DFT results

Crystal	Symmetry	System	Theory	Remark	Formation energy [eV]
alpha-quartz GeO<sub>2</sub>	P3<sub>2</sub>21	neutral vacancy on the O sublattice (V<sub>O</sub>), in the oxygen-rich limit, using a cell of 27 atoms	r2SCAN+D3(BJ)-ATM	-	3.4
HfZrTiGeO<sub>8</sub>	I-4	neutral O self-interstitial (O<sub>i</sub>), vs. pure elements, 24 atoms/cell	DFT (PBEsol)	-	2.0
Sc<sub>5</sub>InN<sub>6</sub>	P-3m1	neutral vacancy on the Sc sublattice (V<sub>Sc</sub>) (site 3 of 3), vs. pure elements, 48 atoms/cell	PET-OMat-S (machine-learned potential)	-	9.1
ScSbSeTe<sub>2</sub>	-	neutral Te on the Sb site (Te<sub>Sb</sub>) in a sheet, vs. pure elements, 35 atoms/cell	SevenNet-0 (machine-learned potential)	doubtful	0.7
wurtzite CdS	P6<sub>3</sub>mc	neutral vacancy on the S sublattice (V<sub>S</sub>), in the sulfur-rich limit, using a cell of 36 atoms	DFT (PBEsol)	-	2.8
RuCoAl<sub>4</sub>	R-3m	neutral Co on the Al site (Co<sub>Al</sub>) (10-fold site), vs. pure elements, 24 atoms/cell	DFT (r2SCAN)	doubtful: it includes the strain energy of another functional's geometry	1.1
SC16 AlAs	-	neutral As on the Al site (As<sub>Al</sub>), in the aluminum-rich limit, using a cell of 32 atoms	DFT (PBE)	doubtful: it includes the strain energy of another functional's geometry	2.1
CuInSe<sub>2</sub>	P-4m2	neutral Se self-interstitial (Se<sub>i</sub>), vs. pure elements, 32 atoms/cell	DFT (PBEsol)	-	1.5
ScZnSi	P-6m2	neutral H interstitial defect (H<sub>i</sub>), vs. pure elements, 36 atoms/cell	DFT (PBE)	-	0.0
InGa3As2Sb2	Amm2	neutral As-on-Sb antisite (next to 4 Ga), 32-atom cell, from the pure elements	SevenNet-l3i5 (machine-learned potential)	-	-0.3
Cd<sub>4</sub>Te<sub>3</sub>Se	P-43m	neutral Cd self-interstitial (Cd<sub>i</sub>), vs. pure elements, 32 atoms/cell	vdW-DF-C09	doubtful: it includes the strain energy of another functional's geometry	1.9
Ti<sub>2</sub>WAl<sub>9</sub>	P4/mmm	neutral vacancy on the Al sublattice (V<sub>Al</sub>) (site 1 of 4), vs. pure elements, 24 atoms/cell	PET-MAD-S 1.6 (machine-learned potential)	-	0.9